First-principles data

formula	space group	case	theory	remark	result
AlBaInTe4	P4/nbm	neutral tellurium vacancy (V_{Te}), Te-rich	r2SCAN+rVV10	-	defect formation energy 2.4 eV
TiS2	P-3m1	-	r2SCAN+rVV10	-	exfoliation energy 21.3 meV/Å²; E_exf per atom 72 meV per atom; ionisation energy I of the free-standing layer 6.08 eV; monolayer electron affinity 5.79 eV
cubic yttrium oxide	-	calcium-vacancy pair (Ca_{Y}–V_{Y})	r2SCAN	the host may rearrange around Ca_Y–v_Y(-1)	transition level (-1/-3) above E_v 1.36 eV
AsOsZr	P-62m	(10-10)-oriented surface, top layer As, then Zr and, on the other side, top layer Os, then AsOsZr	r2SCAN	-	mean surface energy γ 1.81 J/m^2; isotropic part of the mean tensile surface stress 3.0 N/m